Relaxed structures from a DFT study of interstitial H in amorphous In-W-Zn oxide (In:W:Zn = 3:1:2)

They can include metastable forms and reference structures, such as a clean host or a free molecule. Learned potentials proposed many of the starting structures, and made any amorphous part.

A periodic cell (HIn30O95W10Zn20, charge +1), relaxed in r2SCAN:
156
Lattice="12.8307 0 0 0 12.8307 0 0 0 12.8307" pbc="T T T"
O 12.161 0.278 0.141
O 2.287 5.191 0.139
In 10.795 11.183 0.237
O 0.782 2.774 0.263
In 8.915 3.224 0.264
O 4.475 2.787 0.406
O 6.91 11.015 0.451
In 7.014 6.331 0.575
O 3.494 8.647 0.644
O 9.234 9.467 0.646
In 4.141 4.809 1.045
O 11.531 8.395 0.961
W 12.185 1.786 1.125
W 0.78 4.758 1.221
O 1.04 10.837 1.155
In 2.696 1.759 1.367
O 6.658 8.464 1.357
O 7.839 1.921 1.537
In 0.819 8.74 1.551
Zn 5.828 1.978 1.652
O 8.885 6.839 1.675
O 6.222 4.795 1.961
In 8.833 12.819 2.004
O 0.842 1.027 2.224
O 2.357 3.716 2.187
W 10.204 7.907 2.172
O 10.578 11.635 2.177
O 12.487 3.689 2.317
O 0.848 6.172 2.311
O 10.983 1.596 2.445
O 9.518 4.092 2.407
H 9.058 4.95 2.35
Zn 4.131 8.182 2.408
O 4.218 1.146 2.623
O 4.114 6.216 2.68
Zn 6.806 9.834 3.039
O 7.502 11.59 3.013
In 0.582 11.855 2.963
O 2.189 8.435 3.131
O 11.098 6.771 3.247
O 9.553 9.06 3.325
O 12.512 9.757 3.276
Zn 11.165 4.637 3.415
O 4.933 9.477 3.536
O 6.157 2.269 3.638
In 8.252 2.718 3.689
W 6.021 5.341 3.75
Zn 1.674 3.113 3.915
Zn 10.808 10.684 3.887
O 9.025 0.758 4.026
In 2.35 6.551 4.028
O 6.373 7.051 4.016
O 7.557 4.654 4.309
Zn 3.94 10.962 4.256
O 2.094 11.206 4.268
O 12.09 12.373 4.505
W 4.729 1.361 4.559
In 11.148 1.444 4.659
O 5.075 12.462 4.747
O 4.831 4.581 4.816
In 1.085 9.428 4.802
O 2.951 1.756 4.919
O 0.146 2.541 4.967
O 2.044 4.754 4.978
In 8.034 11.854 5.003
O 7.172 9.742 5.058
O 11.491 5.115 5.243
Zn 11.601 7.104 5.227
O 9.62 2.951 5.318
In 5.478 8.429 5.407
O 0.738 7.412 5.474
O 3.758 7.191 5.64
O 9.847 10.831 5.577
O 5.453 1.913 6.101
O 4.339 10.09 6.24
Zn 1.39 1.671 6.257
In 0.405 4.67 6.298
In 8.726 9.045 6.252
O 10.476 8.021 6.423
O 0.163 10.062 6.528
Zn 10.168 4.468 6.591
In 3.667 5.293 6.554
In 12.042 11.893 6.6
O 10.895 0.838 6.74
O 6.937 7.601 6.804
O 8.028 12.751 6.855
In 8.928 1.77 6.99
O 8.514 5.298 7.121
Zn 1.404 7.573 7.398
O 0.664 0.399 7.525
O 3.54 3.473 7.534
Zn 11.567 9.168 7.537
O 0.701 3.082 7.586
O 5.735 5.166 7.612
O 1.808 5.698 7.618
O 11.586 5.512 7.84
In 5.511 3.031 7.904
W 7.273 6.22 7.996
O 8.087 9.935 8.046
W 3.794 10.197 7.95
O 10.2 3.09 8.104
O 2.496 9.007 8.129
O 7.464 2.498 8.314
O 3.278 11.852 8.263
O 11.064 10.901 8.35
In 9.081 11.696 8.359
In 11.956 1.908 8.46
O 12.587 7.878 8.656
Zn 1.981 0.244 8.937
In 2.068 3.818 9.044
O 8.521 7.33 8.98
O 5.154 9.847 9.027
W 11.829 6.363 9.395
O 5.965 7.073 9.35
Zn 8.949 3.686 9.452
In 7.053 8.889 9.54
O 11.015 0.497 9.688
O 7.547 5.063 9.7
O 8.257 0.034 9.854
O 2.679 1.869 9.86
Zn 11.957 11.656 9.946
O 5.398 3.166 10.087
Zn 7.068 1.863 10.163
O 0.065 2.889 10.213
O 10.55 5.019 10.232
O 0.446 5.677 10.159
O 3.194 5.072 10.29
In 5.312 5.322 10.373
O 0.837 12.505 10.42
O 10.883 7.473 10.634
O 3.392 7.894 10.652
In 8.958 6.312 10.853
Zn 9.764 0.918 10.99
O 7.916 10.118 11.034
O 8.712 2.54 11.109
Zn 1.12 1.63 11.194
In 4.216 1.836 11.296
In 2.03 6.462 11.341
O 5.965 0.764 11.403
Zn 11.777 3.914 11.371
O 3.089 10.683 11.43
O 11.963 10.487 11.569
In 7.358 12.131 11.553
O 5.637 9.275 11.725
Zn 12.058 8.53 11.752
W 3.882 9.135 11.82
O 7.731 7.702 11.86
In 1.392 11.71 12.205
O 1.011 8.04 12.338
O 2.562 0.726 12.4
O 5.236 5.879 12.412
O 8.417 5.101 12.512
O 9.228 12.612 12.635
O 10.98 2.754 12.829
O 12.433 5.199 12.796
W 7.555 9.382 12.829

A periodic cell (HIn30O95W10Zn20, charge +1), relaxed in HSE06:
156
Lattice="12.8307 0 0 0 12.8307 0 0 0 12.8307" pbc="T T T"
O 10.986 2.764 0.017
O 12.146 0.295 0.17
O 2.303 5.214 0.156
In 10.765 11.226 0.233
O 0.791 2.765 0.265
In 8.922 3.213 0.256
O 4.492 2.791 0.403
O 6.923 11.001 0.4
In 7.031 6.314 0.565
O 3.5 8.653 0.64
O 9.226 9.455 0.624
In 4.153 4.816 1.032
O 11.524 8.377 0.982
W 12.189 1.796 1.135
W 0.804 4.739 1.228
O 1.072 10.872 1.152
O 6.675 8.469 1.346
In 2.713 1.768 1.374
O 7.835 1.933 1.531
In 0.801 8.791 1.534
Zn 5.827 1.999 1.684
O 8.879 6.829 1.677
O 6.204 4.805 1.96
In 8.762 12.81 1.986
O 0.868 1.024 2.213
O 2.363 3.708 2.178
W 10.194 7.891 2.169
O 10.493 11.642 2.161
O 12.5 3.675 2.312
O 0.849 6.113 2.341
O 9.519 4.075 2.43
H 9.055 4.925 2.378
Zn 4.09 8.172 2.418
O 11.032 1.592 2.469
O 4.219 1.174 2.641
O 4.107 6.203 2.688
Zn 6.775 9.83 3.031
O 7.435 11.609 3.013
In 0.616 11.881 2.978
O 2.142 8.413 3.11
O 12.52 9.815 3.245
O 11.079 6.769 3.251
O 9.563 9.051 3.305
Zn 11.183 4.641 3.409
O 4.908 9.456 3.547
O 6.169 2.24 3.673
In 8.255 2.71 3.698
W 6 5.34 3.746
Zn 1.657 3.118 3.916
Zn 10.807 10.72 3.872
O 9.021 0.754 3.994
In 2.335 6.552 4.035
O 6.367 7.035 4.025
O 7.527 4.639 4.282
Zn 3.942 10.951 4.279
O 2.092 11.18 4.27
O 12.096 12.376 4.511
W 4.721 1.37 4.577
In 11.14 1.432 4.671
O 4.826 4.579 4.814
In 1.049 9.432 4.782
O 5.037 12.479 4.766
O 2.95 1.77 4.916
O 0.133 2.527 4.971
O 2.026 4.761 4.98
O 7.157 9.721 5.04
In 8.032 11.854 4.975
Zn 11.587 7.092 5.242
O 9.602 2.919 5.333
O 11.499 5.104 5.254
In 5.475 8.409 5.405
O 0.729 7.437 5.468
O 9.804 10.821 5.546
O 3.759 7.171 5.627
O 5.413 1.913 6.122
In 8.71 9.034 6.209
Zn 1.388 1.685 6.259
In 0.406 4.674 6.311
O 4.365 10.071 6.263
O 10.462 8.047 6.408
In 3.651 5.288 6.547
O 0.143 10.082 6.505
Zn 10.16 4.454 6.588
In 12.092 11.929 6.618
O 10.911 0.838 6.756
O 6.922 7.583 6.814
O 8.04 12.749 6.822
In 8.936 1.756 7.008
O 8.506 5.305 7.111
Zn 1.388 7.579 7.401
O 0.692 0.412 7.545
Zn 11.544 9.207 7.523
O 0.709 3.094 7.587
O 3.547 3.502 7.563
O 5.743 5.161 7.607
O 1.799 5.705 7.606
In 5.512 3.043 7.911
O 11.575 5.517 7.856
W 7.271 6.204 7.995
O 8.078 9.903 8.01
W 3.808 10.186 7.958
O 10.202 3.078 8.105
O 2.503 9.016 8.122
O 7.455 2.478 8.303
O 11.063 10.958 8.342
In 9.061 11.651 8.295
O 3.299 11.834 8.264
In 11.976 1.94 8.469
O 12.552 7.891 8.637
Zn 2.008 0.232 8.961
O 8.508 7.316 8.98
O 5.152 9.828 9.038
In 2.071 3.813 9.063
W 11.816 6.384 9.391
O 5.966 7.052 9.353
Zn 8.965 3.685 9.461
In 7.057 8.867 9.508
O 7.557 5.056 9.683
O 11.149 0.587 9.789
O 8.337 12.822 9.822
O 2.702 1.866 9.878
Zn 11.961 11.681 9.981
Zn 7.075 1.862 10.145
O 5.395 3.185 10.09
O 0.133 2.949 10.205
O 10.559 5.024 10.242
O 0.432 5.742 10.162
O 3.171 5.094 10.297
In 5.286 5.328 10.371
O 0.885 12.482 10.465
O 10.867 7.471 10.621
O 3.359 7.908 10.672
In 8.952 6.296 10.844
Zn 9.771 0.916 10.977
O 7.886 10.087 11.005
O 8.704 2.529 11.108
Zn 1.126 1.631 11.189
O 5.96 0.709 11.291
In 4.246 1.834 11.296
Zn 11.806 3.926 11.377
In 2.009 6.474 11.364
O 3.162 10.696 11.456
In 7.374 12.104 11.493
O 11.868 10.484 11.567
O 5.647 9.212 11.737
Zn 12.024 8.546 11.763
W 3.902 9.126 11.827
O 7.756 7.683 11.869
In 1.504 11.745 12.237
O 2.614 0.744 12.416
O 5.26 5.863 12.408
O 0.985 8.051 12.354
O 8.428 5.084 12.51
O 9.192 12.622 12.624
O 12.47 5.195 12.81
W 7.558 9.363 12.813

A periodic cell (HIn30O95W10Zn20, charge -1), relaxed in r2SCAN:
156
Lattice="12.8307 0 0 0 12.8307 0 0 0 12.8307" pbc="T T T"
W 7.631 9.459 -0.001
O 12.257 0.266 0.137
O 2.305 5.229 0.119
O 0.844 2.778 0.222
In 10.829 11.272 0.181
O 4.385 2.744 0.297
In 8.96 3.279 0.37
O 9.382 9.54 0.414
O 7.177 11.193 0.442
In 7.114 6.29 0.687
O 3.398 8.706 0.803
O 11.754 8.563 0.901
W 12.235 1.807 1.094
In 4.117 4.761 1.055
W 0.8 4.783 1.226
O 9.311 6.952 1.188
O 1.158 10.891 1.177
In 2.741 1.75 1.327
O 7.748 1.85 1.474
O 6.846 8.716 1.475
In 0.996 8.799 1.498
Zn 5.81 2.145 1.764
In 8.656 12.739 1.898
W 10.397 7.994 2.043
O 10.453 11.641 2.118
O 0.924 1.06 2.226
O 2.332 3.741 2.158
O 5.797 4.136 2.188
O 12.473 3.731 2.26
O 9.478 3.911 2.338
O 0.891 6.231 2.269
O 11.124 1.54 2.442
H 6.975 6.296 2.393
Zn 4.182 8.134 2.494
O 4.256 1.348 2.699
O 4.133 6.202 2.71
In 0.622 11.898 2.964
O 9.512 9.058 3.147
Zn 6.854 9.804 3.134
O 7.372 11.628 3.079
O 11.158 6.807 3.176
O 2.198 8.461 3.192
O 12.485 9.808 3.249
Zn 10.937 4.677 3.272
In 8.325 2.68 3.6
O 4.945 9.419 3.632
W 5.947 5.2 3.77
Zn 10.766 10.716 3.812
O 9.112 0.717 3.934
Zn 1.712 3.054 3.885
O 6.342 1.912 3.97
In 2.324 6.557 4.032
O 7.485 4.518 4.292
Zn 3.889 10.855 4.29
O 2.068 11.201 4.302
O 6.225 6.872 4.352
O 12.104 12.39 4.486
In 11.133 1.45 4.644
W 4.745 1.296 4.673
In 1.021 9.426 4.781
O 4.946 12.377 4.785
O 2.907 1.754 4.913
O 4.79 4.426 4.877
O 2.017 4.74 4.931
O 0.128 2.559 4.951
In 8.072 11.911 4.983
O 11.426 5.107 5.144
O 7.171 9.719 5.106
Zn 11.558 7.085 5.16
O 9.609 2.925 5.329
O 0.689 7.408 5.449
In 5.473 8.393 5.523
O 9.856 10.83 5.53
O 3.662 7.196 5.708
Zn 1.418 1.677 6.224
In 0.339 4.616 6.193
O 5.223 1.719 6.347
In 8.733 9.052 6.265
O 4.29 10.017 6.346
O 10.496 8.05 6.381
Zn 10.137 4.484 6.531
In 3.608 5.275 6.525
O 0.215 10.072 6.554
In 12.086 11.907 6.562
O 10.877 0.816 6.751
O 8.029 12.787 6.83
In 8.899 1.815 6.994
O 8.533 5.415 7.013
O 6.931 7.726 7.027
Zn 1.389 7.548 7.349
O 0.689 0.406 7.488
O 0.673 3.081 7.542
O 5.764 5.186 7.518
Zn 11.576 9.189 7.503
O 3.51 3.528 7.583
O 1.71 5.662 7.562
O 11.525 5.546 7.828
In 5.471 3.063 7.945
W 7.279 6.157 8.029
O 8.174 10.007 8.037
O 10.206 3.12 8.089
W 3.762 10.111 8.057
O 7.444 2.557 8.292
O 2.494 8.886 8.26
O 11.114 10.934 8.324
O 3.224 11.759 8.348
In 9.155 11.772 8.305
In 11.962 1.92 8.419
O 12.566 7.905 8.633
Zn 2.008 0.285 8.9
In 1.989 3.859 9.03
O 8.578 7.353 9.042
O 5.155 9.799 9.108
W 11.804 6.396 9.374
O 5.991 7.025 9.417
In 7.1 8.875 9.422
Zn 9.075 3.721 9.524
O 7.635 5.064 9.605
O 11.066 0.546 9.688
O 8.345 0.116 9.786
O 2.69 1.901 9.817
Zn 12.01 11.703 9.898
O 5.417 3.262 10.111
O 0.437 5.712 10.112
Zn 7.107 1.962 10.155
O 0.101 2.938 10.18
O 3.162 5.106 10.248
O 10.552 5.062 10.269
O 0.861 12.568 10.377
In 5.26 5.383 10.481
O 10.925 7.515 10.666
O 3.639 7.78 10.847
In 8.956 6.397 10.908
Zn 9.812 1.002 10.98
O 7.787 10.131 10.961
O 8.734 2.596 11.149
O 5.941 0.722 11.157
Zn 1.15 1.658 11.181
In 4.223 1.832 11.244
In 2.033 6.478 11.312
Zn 11.822 3.949 11.37
O 2.971 10.583 11.377
In 7.396 12.168 11.431
O 12.079 10.57 11.55
Zn 12.143 8.606 11.703
O 7.641 7.742 11.938
W 3.848 9.146 11.959
O 5.56 9.492 12.035
O 1.133 8.134 12.23
In 1.349 11.729 12.173
O 2.578 0.68 12.365
O 8.317 5.06 12.402
O 5.312 5.825 12.522
O 9.296 12.681 12.536
O 11.028 2.728 12.787
O 12.483 5.227 12.759

A periodic cell (HIn30O95W10Zn20, charge -1), relaxed in HSE06:
156
Lattice="12.8307 0 0 0 12.8307 0 0 0 12.8307" pbc="T T T"
O 12.263 0.28 0.157
O 0.85 2.77 0.232
O 2.317 5.249 0.151
In 10.803 11.303 0.18
O 4.39 2.731 0.287
In 8.978 3.284 0.387
O 9.368 9.561 0.373
O 7.156 11.195 0.377
In 7.107 6.285 0.647
O 3.403 8.721 0.801
O 11.737 8.546 0.929
In 4.124 4.752 1.045
W 12.243 1.811 1.105
W 0.821 4.754 1.247
O 9.285 6.961 1.218
O 1.177 10.921 1.187
In 2.756 1.74 1.323
O 7.752 1.86 1.473
O 6.865 8.755 1.456
In 0.973 8.851 1.496
Zn 5.811 2.148 1.77
In 8.627 12.751 1.885
O 2.344 3.717 2.149
W 10.389 7.977 2.059
O 10.405 11.652 2.105
O 0.949 1.057 2.226
O 5.777 4.137 2.186
O 12.484 3.706 2.263
O 0.887 6.156 2.322
H 6.883 6.34 2.339
O 9.494 3.878 2.357
O 11.168 1.524 2.461
Zn 4.147 8.122 2.498
O 4.257 1.34 2.701
O 4.122 6.187 2.719
In 0.645 11.921 2.985
O 9.533 9.062 3.14
Zn 6.813 9.823 3.124
O 7.351 11.646 3.067
O 11.14 6.798 3.193
O 2.152 8.436 3.171
O 12.496 9.856 3.234
Zn 10.952 4.67 3.278
In 8.319 2.678 3.613
O 4.92 9.4 3.637
W 5.929 5.209 3.753
Zn 10.77 10.749 3.803
O 9.11 0.723 3.916
Zn 1.701 3.045 3.882
O 6.334 1.913 3.975
In 2.314 6.554 4.044
O 7.469 4.526 4.239
O 6.239 6.872 4.32
Zn 3.895 10.852 4.309
O 2.066 11.177 4.303
O 12.108 12.399 4.501
W 4.74 1.3 4.667
In 11.119 1.442 4.66
In 0.996 9.428 4.769
O 4.932 12.392 4.791
O 2.91 1.756 4.902
O 4.803 4.447 4.881
O 2.011 4.737 4.932
O 0.116 2.549 4.96
In 8.078 11.918 4.952
O 7.154 9.696 5.086
O 11.436 5.094 5.17
Zn 11.554 7.071 5.185
O 9.585 2.896 5.352
O 0.687 7.429 5.447
In 5.481 8.364 5.511
O 9.816 10.824 5.508
O 3.674 7.168 5.692
Zn 1.419 1.675 6.219
In 0.347 4.596 6.193
In 8.713 9.034 6.22
O 5.198 1.736 6.332
O 4.311 9.989 6.347
O 10.481 8.074 6.365
Zn 10.126 4.47 6.534
In 3.593 5.265 6.517
O 0.187 10.09 6.527
In 12.122 11.938 6.58
O 10.891 0.819 6.774
O 8.039 12.784 6.795
In 8.899 1.801 7.03
O 8.518 5.417 6.987
O 6.918 7.691 7.03
Zn 1.362 7.538 7.359
O 0.719 0.407 7.497
O 0.681 3.079 7.543
O 5.778 5.166 7.53
O 1.696 5.654 7.548
Zn 11.553 9.223 7.491
O 3.519 3.554 7.609
In 5.47 3.057 7.943
O 11.494 5.563 7.863
W 7.286 6.127 8.031
O 8.157 9.963 7.999
W 3.775 10.091 8.044
O 10.214 3.108 8.094
O 2.491 8.895 8.236
In 9.123 11.713 8.238
O 7.416 2.51 8.292
O 11.108 10.984 8.322
O 3.263 11.738 8.333
In 11.982 1.94 8.423
O 12.537 7.924 8.621
Zn 2.043 0.259 8.909
In 1.992 3.848 9.042
O 8.564 7.341 9.043
O 5.15 9.755 9.095
W 11.789 6.428 9.382
O 6.002 6.981 9.43
In 7.096 8.847 9.398
Zn 9.154 3.733 9.563
O 7.696 5.044 9.574
O 8.45 0.065 9.758
O 11.214 0.651 9.808
O 2.722 1.885 9.82
Zn 12.007 11.733 9.921
O 5.401 3.287 10.112
O 0.422 5.781 10.119
Zn 7.105 2.052 10.189
O 0.174 2.993 10.179
O 3.11 5.119 10.266
O 10.576 5.077 10.309
O 0.907 12.533 10.391
In 5.185 5.393 10.47
O 10.905 7.534 10.656
In 8.947 6.393 10.9
O 3.596 7.776 10.866
O 7.747 10.117 10.927
Zn 9.821 1.002 10.976
O 5.973 0.726 11.103
Zn 1.159 1.641 11.16
In 4.244 1.815 11.242
O 8.746 2.599 11.162
Zn 11.87 3.958 11.389
In 1.997 6.484 11.355
O 2.996 10.586 11.402
In 7.42 12.165 11.369
O 12.047 10.588 11.57
Zn 12.114 8.629 11.723
O 7.652 7.739 11.939
W 3.849 9.139 11.965
O 5.556 9.445 12.028
In 1.385 11.74 12.19
O 1.106 8.146 12.262
O 2.601 0.68 12.371
O 8.343 5.061 12.413
O 5.309 5.795 12.504
O 9.275 12.69 12.531
O 11.042 2.734 12.811
O 12.522 5.227 12.786
W 7.627 9.469 12.805

A periodic cell (HIn30O95W10Zn20, charge +1), relaxed in r2SCAN:
156
Lattice="12.8307 0 0 0 12.8307 0 0 0 12.8307" pbc="T T T"
O 12.231 0.291 0.12
O 2.34 5.24 0.178
In 10.798 11.187 0.219
O 0.851 2.797 0.252
O 4.499 2.761 0.402
In 8.972 3.323 0.397
O 9.261 9.501 0.509
O 6.945 11.039 0.46
In 7.074 6.324 0.675
O 3.36 8.659 0.749
O 11.612 8.511 0.928
In 4.174 4.756 1.032
W 12.229 1.805 1.092
W 0.808 4.775 1.239
O 1.117 10.878 1.166
In 2.729 1.756 1.335
O 7.789 1.864 1.446
O 6.737 8.478 1.416
O 9.035 6.9 1.461
In 0.895 8.788 1.542
Zn 5.842 1.85 1.667
In 8.827 0.024 1.986
O 6.161 4.901 2.149
W 10.265 7.969 2.098
O 0.903 1.084 2.237
O 2.378 3.749 2.176
O 10.569 11.654 2.152
O 12.483 3.756 2.296
O 0.872 6.249 2.272
O 11.076 1.555 2.422
O 9.428 3.978 2.393
Zn 4.132 8.304 2.463
O 4.215 1.17 2.642
O 4.121 6.27 2.66
O 7.53 11.62 3.04
In 0.649 11.908 2.96
Zn 6.961 9.815 3.052
O 11.122 6.834 3.204
O 2.231 8.468 3.196
O 9.52 9.106 3.218
Zn 10.938 4.682 3.303
O 12.553 9.784 3.27
O 5.054 9.482 3.592
O 6.248 2.064 3.679
In 8.232 2.811 3.653
W 5.617 5.537 3.819
Zn 10.841 10.703 3.831
Zn 1.689 3.036 3.869
O 9.075 0.817 4.003
In 2.249 6.555 3.992
O 6.584 7.014 4.147
Zn 3.995 10.939 4.276
O 2.153 11.224 4.255
O 7.248 4.574 4.513
O 12.141 12.423 4.479
W 4.753 1.372 4.605
In 11.126 1.482 4.627
O 4.674 4.266 4.659
In 1.1 9.488 4.818
O 5.032 12.467 4.825
O 2.936 1.761 4.922
O 2.003 4.739 4.899
O 0.14 2.556 4.961
In 8.137 11.906 5
H 7.795 5.068 5.149
O 11.477 5.135 5.15
O 7.304 9.779 5.087
O 4.243 6.754 5.21
Zn 11.628 7.107 5.172
O 9.58 3.014 5.331
In 5.676 8.445 5.444
O 0.802 7.446 5.469
O 9.961 10.868 5.556
Zn 1.389 1.614 6.219
O 5.426 1.916 6.167
In 0.354 4.567 6.197
O 4.277 9.877 6.248
In 8.824 9.096 6.324
In 3.627 5.104 6.432
O 10.576 8.071 6.396
In 12.013 11.897 6.546
Zn 10.184 4.515 6.57
O 0.249 10.109 6.569
O 10.899 0.868 6.713
O 8.513 5.466 6.82
O 8.085 12.778 6.857
In 8.923 1.824 6.973
O 6.963 7.743 7.014
O 5.798 5.162 7.424
Zn 1.319 7.486 7.432
O 0.665 0.382 7.512
O 1.824 5.635 7.506
Zn 11.639 9.206 7.546
O 0.701 3.06 7.554
O 3.577 3.436 7.604
O 11.53 5.566 7.811
In 5.558 3.053 7.962
W 7.306 6.127 7.983
W 3.773 10.045 7.976
O 10.247 3.126 8.069
O 8.195 10.028 8.074
O 2.534 8.802 8.204
O 11.106 10.927 8.339
O 3.207 11.687 8.252
In 11.97 1.878 8.427
O 7.489 2.489 8.353
In 9.149 11.806 8.412
O 12.592 7.894 8.672
Zn 2.016 0.209 8.899
In 2.029 3.789 9.025
O 8.582 7.339 8.995
O 5.167 9.755 9.025
W 11.792 6.374 9.383
O 6.004 6.963 9.381
In 7.11 8.853 9.413
Zn 9.144 3.639 9.541
O 7.751 5.022 9.463
O 10.959 0.496 9.648
O 2.72 1.841 9.818
O 8.261 0.088 9.898
Zn 11.989 11.691 9.915
O 5.443 3.301 10.139
O 0.436 5.663 10.068
Zn 7.132 1.954 10.239
O 0.094 2.875 10.185
O 3.093 5.011 10.335
O 10.577 5.035 10.273
O 0.848 12.542 10.388
In 5.149 5.424 10.463
O 10.904 7.495 10.655
O 3.502 7.715 10.771
In 8.944 6.356 10.857
Zn 9.781 0.936 11.041
O 7.755 10.113 10.994
Zn 1.168 1.626 11.174
O 8.786 2.592 11.183
In 4.236 1.879 11.268
O 5.972 0.81 11.371
Zn 11.841 3.916 11.369
In 1.936 6.426 11.361
O 2.967 10.554 11.351
O 12.028 10.545 11.562
In 7.339 12.149 11.553
Zn 12.094 8.587 11.719
O 7.658 7.712 11.857
W 3.787 9.067 11.896
O 5.514 9.313 11.915
In 1.369 11.711 12.175
O 1.059 8.104 12.284
O 2.592 0.711 12.369
O 8.307 5.087 12.41
O 5.279 5.885 12.503
O 9.252 12.604 12.613
O 12.537 5.225 12.739
O 11.038 2.779 12.821
W 7.54 9.387 12.806

A periodic cell (HIn30O95W10Zn20, charge +1), relaxed in HSE06:
156
Lattice="12.8307 0 0 0 12.8307 0 0 0 12.8307" pbc="T T T"
O 11.05 2.776 0.007
O 12.241 0.302 0.153
O 2.358 5.255 0.194
In 10.771 11.223 0.219
O 0.864 2.783 0.258
O 4.516 2.754 0.393
In 8.983 3.32 0.406
O 6.955 11.035 0.398
O 9.255 9.501 0.495
In 7.078 6.32 0.655
O 3.39 8.688 0.734
In 4.189 4.75 1.014
O 11.593 8.485 0.955
W 12.24 1.812 1.106
W 0.837 4.746 1.247
O 1.146 10.91 1.174
In 2.749 1.754 1.336
O 7.783 1.871 1.441
O 6.745 8.498 1.389
O 9.005 6.904 1.491
In 0.865 8.841 1.531
Zn 5.845 1.864 1.693
In 8.774 0.021 1.969
O 6.139 4.916 2.141
W 10.251 7.95 2.111
O 10.499 11.664 2.138
O 0.937 1.084 2.241
O 2.395 3.732 2.163
O 12.5 3.729 2.289
O 0.87 6.174 2.309
O 11.131 1.543 2.448
O 9.447 3.936 2.403
Zn 4.08 8.293 2.474
O 4.222 1.189 2.654
O 4.106 6.256 2.665
Zn 6.9 9.834 3.036
O 7.478 11.639 3.032
In 0.676 11.935 2.981
O 11.101 6.819 3.214
O 2.174 8.444 3.166
O 9.544 9.099 3.22
O 12.557 9.839 3.244
Zn 10.954 4.672 3.301
O 5.015 9.464 3.6
O 6.254 2.056 3.713
In 8.237 2.805 3.666
W 5.597 5.545 3.808
Zn 10.842 10.746 3.823
Zn 1.672 3.024 3.861
O 9.074 0.813 3.974
In 2.227 6.552 4
O 6.553 7.01 4.144
Zn 3.989 10.938 4.3
O 2.143 11.195 4.264
O 7.259 4.595 4.451
O 12.143 12.425 4.491
W 4.749 1.376 4.614
In 11.111 1.468 4.645
O 4.693 4.284 4.679
In 1.058 9.488 4.802
O 5.011 12.48 4.831
O 2.937 1.765 4.914
O 1.997 4.735 4.894
O 0.127 2.547 4.971
In 8.131 11.91 4.967
O 7.278 9.763 5.06
H 7.755 5.047 5.155
O 11.48 5.118 5.173
O 4.221 6.75 5.205
Zn 11.611 7.089 5.193
O 9.56 2.977 5.355
In 5.666 8.431 5.442
O 0.791 7.464 5.457
O 9.916 10.867 5.536
Zn 1.395 1.626 6.222
O 5.382 1.911 6.18
In 0.362 4.555 6.194
In 8.803 9.082 6.26
O 4.304 9.873 6.266
In 3.609 5.107 6.428
O 10.553 8.092 6.381
O 0.21 10.122 6.543
Zn 10.169 4.499 6.575
In 12.05 11.931 6.57
O 10.909 0.867 6.735
O 8.486 5.45 6.803
O 8.085 12.774 6.821
In 8.926 1.806 7.008
O 6.943 7.704 7.003
O 5.802 5.15 7.44
Zn 1.304 7.492 7.432
O 0.692 0.392 7.524
O 1.808 5.642 7.481
Zn 11.6 9.242 7.538
O 0.711 3.07 7.556
O 3.577 3.47 7.625
O 11.499 5.575 7.843
In 5.546 3.054 7.967
W 7.306 6.108 7.98
W 3.789 10.041 7.978
O 8.168 9.971 8.025
O 10.248 3.112 8.08
O 2.532 8.826 8.182
O 7.458 2.454 8.339
O 11.089 10.985 8.341
O 3.245 11.681 8.252
In 9.102 11.734 8.337
In 11.995 1.909 8.435
O 12.558 7.912 8.649
Zn 2.043 0.196 8.914
In 2.035 3.784 9.046
O 8.564 7.319 8.992
O 5.165 9.726 9.028
O 7.783 5.005 9.44
W 11.781 6.403 9.386
O 6.011 6.93 9.392
In 7.107 8.824 9.399
Zn 9.196 3.649 9.573
O 11.126 0.609 9.775
O 2.749 1.835 9.829
O 8.37 0.044 9.859
Zn 11.986 11.721 9.953
O 5.431 3.309 10.141
O 0.428 5.741 10.077
Zn 7.142 1.982 10.231
O 0.175 2.939 10.183
O 3.067 5.046 10.333
O 10.595 5.045 10.303
O 0.899 12.513 10.42
In 5.115 5.418 10.455
O 10.884 7.505 10.64
In 8.936 6.34 10.848
O 3.464 7.738 10.787
Zn 9.801 0.946 11.038
O 7.756 10.088 10.961
Zn 1.179 1.617 11.162
O 8.781 2.589 11.191
O 5.987 0.76 11.259
In 4.267 1.853 11.266
Zn 11.88 3.923 11.382
In 1.921 6.444 11.395
O 3.023 10.576 11.372
In 7.374 12.129 11.483
O 11.969 10.548 11.575
Zn 12.06 8.601 11.739
O 7.684 7.702 11.861
W 3.817 9.078 11.893
O 5.54 9.276 11.891
In 1.445 11.736 12.202
O 1.027 8.11 12.318
O 2.636 0.717 12.38
O 8.333 5.086 12.424
O 5.295 5.864 12.489
O 9.228 12.615 12.604
O 12.579 5.218 12.756
W 7.548 9.383 12.786
